Calculated properties

Formula  Symmetry  System  Theory  Average DOS within approximately ±0.4 eV of the Fermi level [states/eV per atom]
Mg4Pd9AuP4  Cm  dopants far apart  optPBE-vdW  0.256